Computed values

* interstitial O in amorphous InGaZnO4 of low density (5.24 g/cm³), at a site where it rests at charge 0 as a peroxide ion, with O bonded to Ga at 1.94 Å, Ga at 1.97 Å, and O bonded to Zn at 1.97 Å, In at 2.34 Å: HSE06 (relaxed in HSE06) (remark: a learned potential made the glass; not checked against measurements, and a related check on crystals missed; the RPA puts such levels lower in energy; one site in one model; includes a lasting rearrangement of the glass) transition level ε(0/2-) measured down from the CBM 0.91 eV